First-principles data

r2SCAN+rVV10 run on amorphous Se₀.₅₉Sb₀.₂₂As₀.₁₉ (remark: a learned potential made the glass) finished: mean Born charge (As) = 1.82 e, mean Born charge (Sb) = 3.07 e, mean Born charge (Se) = -1.72 e
r2SCAN+rVV10 run on amorphous O-Bi (40 at.% Bi, balance O) (remark: a learned potential made the glass) finished: density = 8.29 g/cm³